Computed values

Within r2SCAN with spin-orbit coupling, Hg2CdS3 (Cc, monoclinic) is found to have a r²SCAN valence-band split-off gap Δso of 0.062 eV, a r²SCAN spin-splitting energy ΔE at the VBM of 0.000 meV, a linear-in-k spin-splitting parameter of the valence band edge from r²SCAN of 0.08 eV Å, a Rashba character of the spin texture around the valence band maximum in r²SCAN of 96 % and a uniaxial share of the spin texture around the valence band maximum, calculated with r2SCAN of 52 %.
ordered In0.25Al0.75As (P-43m, cubic) was studied in r2SCAN with spin-orbit coupling, where its r²SCAN valence-band split-off gap Δso equals 0.312 eV, its r²SCAN spin-splitting energy ΔE at the VBM equals 0.000 meV, its spin splitting at the bottom of the conduction band with the r2SCAN meta-GGA equals 0.000 meV and its valley splitting at the valence band maximum (r2SCAN) equals 0.000 meV.
Within r2SCAN with spin-orbit coupling, Ag2ZnSiTe4 (I-4, tetragonal) is found to have a r²SCAN valence-band split-off gap Δso of 0.667 eV, a r²SCAN spin-splitting energy ΔE at the VBM of 27 meV, a linear-in-k spin-splitting parameter of the valence band edge from r²SCAN of 0.45 eV Å, a Rashba character of the spin texture around the valence band maximum in r²SCAN of 0.00 % and a uniaxial share of the spin texture around the valence band maximum, calculated with r2SCAN of 50 %.
Within r2SCAN with spin-orbit coupling, Be2SnGeP4 (I-4, tetragonal) is found to have a r²SCAN valence-band split-off gap Δso of 0.096 eV, a r²SCAN spin-splitting energy ΔE at the VBM of 0.000 meV, a linear-in-k spin-splitting parameter of the valence band edge from r²SCAN of 0.00 eV Å, a Rashba character of the spin texture around the valence band maximum in r²SCAN of 0.00 % and a spin splitting at the bottom of the conduction band with the r2SCAN meta-GGA of 0.000 meV.
Within r2SCAN with spin-orbit coupling, BeTe (F-43m, cubic) is found to have a r²SCAN valence-band split-off gap Δso of 0.931 eV, a r²SCAN spin-splitting energy ΔE at the VBM of 0.000 meV, a spin splitting at the bottom of the conduction band with the r2SCAN meta-GGA of 0.000 meV, a CBM k-linear spin-splitting strength (r2SCAN+SOC) of 0.01 eV Å and a Rashba contribution to the spin texture at the conduction band edge (r2SCAN) of 0.00 %.
Within r2SCAN with spin-orbit coupling, Be2SnSiAs4 (I-4, tetragonal) is found to have a r²SCAN valence-band split-off gap Δso of 0.312 eV, a r²SCAN spin-splitting energy ΔE at the VBM of 0.000 meV, a linear-in-k spin-splitting parameter of the valence band edge from r²SCAN of 0.06 eV Å, a Rashba character of the spin texture around the valence band maximum in r²SCAN of 0.00 % and a spin splitting at the bottom of the conduction band with the r2SCAN meta-GGA of 0.000 meV.
Within r2SCAN with spin-orbit coupling, Ag2InAlSe4 (I-4, tetragonal) is found to have a r²SCAN valence-band split-off gap Δso of 0.199 eV, a r²SCAN spin-splitting energy ΔE at the VBM of 27 meV, a linear-in-k spin-splitting parameter of the valence band edge from r²SCAN of 0.30 eV Å, a Rashba character of the spin texture around the valence band maximum in r²SCAN of 0.00 % and a uniaxial share of the spin texture around the valence band maximum, calculated with r2SCAN of 50 %.